First-principles data

- MnS (space group Fm-3m, #225): PET-OMat-S (machine-learned potential) (remark: not the ground state) bulk modulus 62 GPa; vs lab value: bulk modulus = 72 GPa (alabandite, powder, isothermal, static compression)